[HSE] CrRh5 [P-62m], (10-10) surface, 16.0 Å film: calculated band gap = 0.00 eV
[HSE] NbW2Mo4 [I4mm]: density of states within about 0.2 eV of the Fermi level = 0.311 states/eV per atom
[GGA-PBEsol] CaFeSbO5 [C2/c], Ni_Fe, 1-in-4 replacement: net spin moment of the cell = 2 μB, largest spin moment on one atom = 3.639 μB
[vdW-DF2] LaZn3In [C2/m], Cd substituting for Zn (4-fold site), 1 in 18: density of states within about 0.4 eV of the Fermi level = 0.490 states/eV per atom
[r²SCAN] V5MoFe4 [P4/mmm], (110) surface plane, film 4.1 angstroms in thickness (remark: doubtful): surface energy = 2.41 J/m²
[r²SCAN] Ir2Rh7 [P-31m], (11-20) surface plane, film 7.0 angstroms in thickness: work function = 4.89 eV
[GGA-PBEsol] HfNiAl5 [P4/mmm], Sc_Hf, 1-in-4 replacement: substitution energy = -0.47 eV
[GGA-PBEsol] Sr2Ag5Ga3 [P-4m2], neutral Ga-on-Ag antisite (site 2 of 4), 30-atom cell, from the pure elements: formation energy = -0.31 eV
[GGA-PBEsol] ScAu2Al [Fm-3m], (110) surface plane, film 6.9 angstroms in thickness: surface energy = 1.26 J/m²
[HSE] Cr3Pt2Au3 [Cmmm] (remark: not the ground state): volume = 16.3 Å³ per atom
[GGA-PBEsol] V2Fe3Si [P63/mmc], Nb_V, 1-in-12 replacement: lattice constant a = 4.643 Å, lattice constant c = 7.460 Å, mean distance from the doped site to its 16 nearest neighbours = 2.765 Å, change in volume per atom = 0.970 %
[BEEF-vdW] MgSc3N [Pm-3m]: density of states within about 0.4 eV of the Fermi level = 0.904 states/eV per atom
[r²SCAN] Pb4SnS2Se3 [Cm], (010) surface plane, film 6.4 angstroms in thickness: ionization energy = 4.54 eV
[GGA-PBEsol] TiCr2 [Fd-3m], Y substituting for Cr, 1 in 16: density of states within about 0.4 eV of the Fermi level = 0.832 states/eV per atom
[r²SCAN] BaTa2As2O11 [R-3m], Nb_Ta, Nb doping level: 25%: calculated widest gap near the Fermi level = 2.900 eV, calculated gap between filled and empty levels = 2.900 eV
[HSE] CuAg3Cd2Si2Te8 [C2]: calculated band gap = 1.12 eV
[HSE] Sc2InAlN4 [P4/mmm], neutral V_Sc, simulation box of 32 atoms (remark: doubtful: the moment doesn't fit the electron count, so bands are partly filled on this k-mesh): calculated widest gap near the Fermi level = 0.905 eV, calculated gap between filled and empty levels = 0.000 eV, net spin moment of the cell = 2 μB, largest spin moment on one atom = 0.636 μB
[PET-OMat-S (machine-learned potential)] scheelite SrWO4 [I41/a]: volume = 15.3 Å³ per atom
[DFT-LDA] Au3Cu2Zn3 [P-62m], (10-10) surface plane, film 12.1 angstroms in thickness: density of states within about 0.2 eV of the Fermi level = 0.304 states/eV per atom
[SevenNet-0 (machine-learned potential)] Rb2PdI6 [I4/m] (remark: doubtful): lowest optical phonon at the zone centre (negative if imaginary) = 16.30 cm⁻¹
[HSE] Sn2GeSi [Pm], (010) surface plane, 10.6 Å thick hydrogen-passivated film: calculated smallest direct gap = 1.571 eV
[r²SCAN+D4] BeZnSe2 [Cm], neutral V_Be (site 2 of 2), simulation box of 32 atoms (remark: doubtful: the moment doesn't fit the electron count, so bands are partly filled on this k-mesh): calculated widest gap near the Fermi level = 2.889 eV, calculated gap between filled and empty levels = 0.000 eV
[HSE] Mg3Y2Si3N8 [Pm], neutral N vacancy (site 4 of 6), 32-atom cell: calculated widest gap near the Fermi level = 1.097 eV, calculated gap between filled and empty levels = 0.000 eV
[r²SCAN] SrIn5 [P6/mmm], (10-10) surface plane, film 9.0 angstroms in thickness: surface energy = 0.57 J/m²
[DFT-LDA] Sc5ZrRu6 [Immm]: density of states within about 0.4 eV of the Fermi level = 0.838 states/eV per atom
[GGA-PBEsol] CsCl-type LaAg [Pm-3m]: density of states within about 0.4 eV of the Fermi level = 1.094 states/eV per atom
[DFT-LDA] Mg4NiCu [P4/mcc], (101) surface plane, film 8.0 angstroms in thickness: work function = 3.86 eV
[BEEF-vdW] LaScPt2O8 [P-1]: calculated band gap = 0.00 eV
[GGA-PBEsol] Ni3Al8 [C2/m]: lattice constant a = 8.522 Å, lattice constant b = 3.697 Å, lattice constant c = 9.844 Å
[GGA-PBEsol] LaYRuCu, film, in (110) orientation,, ~7 Å thick: lattice constant a = 4.899 Å, lattice constant b = 6.928 Å, mean distance to the nearest neighbour = 2.853 Å, height between the outermost atoms = 5.240 Å
[PET-MAD-S 1.6 (machine-learned potential)] SrCa2Au3 [P4/mmm], (110) surface plane, film 7.7 angstroms in thickness: surface energy = 0.68 J/m²
[MACE-MPA-0 (machine-learned potential)] La2YNi2B2N3 [I4/mmm], (100) surface plane, film 3.6 angstroms in thickness: surface energy = 1.10 J/m²